Calculated properties

hexagonal Al2FeY6 (P-62m, no. 189) | r²SCAN | reflectivity (450 nm) 48 % | reflectivity (550 nm) 41 % | reflectivity (633 nm) 48 % | reflectivity (650 nm) 50 %